a single Rh adatom at an A step (with a square microfacet), with Al in every second site of its edge, of Rh(111)
functional: transition-state theory on PBEsol
remark: the same calculation in r2SCAN+rVV10 missed its lab check on barriers; the added element's arrangement is assumed
rate constant k(25 °C) per path for hops along the step's lower edge: 0.020 s⁻¹
rate constant k(100 °C) per path for hops along the step's lower edge: 16 s⁻¹
rate constant k(250 °C) per path for hops along the step's lower edge: 31000 s⁻¹
rate constant k(400 °C) per path for hops along the step's lower edge: 2.1e+06 s⁻¹

isolated Ru adatom at the A-type step (square microfacet) of Ru(0001), with every third edge site occupied by Sb
functional: transition-state theory on RPBE with PBEsol's prefactor
remark: the same calculation in r2SCAN+rVV10 missed its lab check on barriers; the adatom is metastable, as it's lower once it enters or rearranges the surface; functionals disagree on its spin; the added element's arrangement is assumed
rate constant k(25 °C) per path for hops along the step's lower edge: 8.9e-12 s⁻¹
rate constant k(100 °C) per path for hops along the step's lower edge: 5.6e-07 s⁻¹
rate constant k(250 °C) per path for hops along the step's lower edge: 0.17 s⁻¹
rate constant k(400 °C) per path for hops along the step's lower edge: 180 s⁻¹

a single Pt adatom at a close-packed step of Cu(100)
functional: transition-state theory on RPBE with r2SCAN+rVV10's prefactor
remark: the same calculation in r2SCAN+rVV10 missed its lab check on barriers
rate constant k(25 °C) per path for hops along the step's lower edge: 100000 s⁻¹
rate constant k(100 °C) per path for hops along the step's lower edge: 3.1e+06 s⁻¹
rate constant k(250 °C) per path for hops along the step's lower edge: 1.6e+08 s⁻¹
rate constant k(400 °C) per path for hops along the step's lower edge: 1.4e+09 s⁻¹

single Mo adatom at a close-packed step on Mo(110) with Ru in every other edge site
functional: transition-state theory on r2SCAN+rVV10
remark: this method missed its lab check on barriers; the slab's magnetism may be an artefact; the added element's arrangement is assumed
rate constant k(25 °C) per path for hops along the step's lower edge: 4.0 s⁻¹
rate constant k(100 °C) per path for hops along the step's lower edge: 920 s⁻¹
rate constant k(250 °C) per path for hops along the step's lower edge: 460000 s⁻¹
rate constant k(400 °C) per path for hops along the step's lower edge: 1.4e+07 s⁻¹